| formula | space group | functional | remark | highest-frequency Γ mode without LO–TO splitting [cm⁻¹] |
|---|---|---|---|---|
| BaCuSnSe4 | I4mm | SevenNet-l3i5 (machine-learned potential) | without LO-TO splitting | 222 |
| AlIr₂W | Fm-3m | MACE-MPA-0 (machine-learned potential) | without LO-TO splitting | 242 |